With DD-PBE0 on HSE06 geometries, we obtain for the Mn-B pair (Mn_Ga–B_Ga) in hexagonal gallium nitride (charge +1, spin 3/2, about C1 symmetry, nucleus: Ga with 4 N at 1.93 to 2.00 Å, 3.11 Å from the atom with the most spin) a nuclear quadrupole coupling constant (NQCC) of gallium-69 of 15.1 MHz and a Voronoi atomic spin population ρ of 0.009 electrons. Calculations on interstitial C in beta-Ga2O3 in C2/m (charge +1, spin 1/2, about C1 symmetry, nucleus: Ga with 6 O at 1.92 to 2.14 Å, 4.58 Å from the atom with the most spin) with HSE06 (remark: this charge is never the stable one) yield a nuclear quadrupole coupling constant (NQCC) of gallium-69 of 13.1 MHz, an EFG asymmetry parameter η of 0.56, a Voronoi atomic spin population ρ of 0.004 electrons, a net s-electron spin within the atom's projector augmented-wave sphere of 0.003 electrons, a p-orbital spin population in the atom's PAW sphere of 0.002 electrons and a d-orbital spin population in the atom's PAW sphere of 0.001 electrons.